Simulation summary

formula	case	theory	remark	adsorption energy for molecular (undissociated) adsorption, negative if favourable [eV]
a-SiO$_2$ with an OH site density of 4.1 sites/nm²	MoOCl4 adsorbed on a full inhibitor layer of (dimethylamino)trimethylsilane (bound by SiMe3(NMe2) + H* → SiC3H9* + C2H7N; 2.8 per nm²), less one molecule per cell,, surface cell area 1.45 nm²	HSE06-D3(BJ)//r2SCAN+rVV10	not checked against measurements; one patch of a glass that a learned potential made; the slab has a lower form	-0.75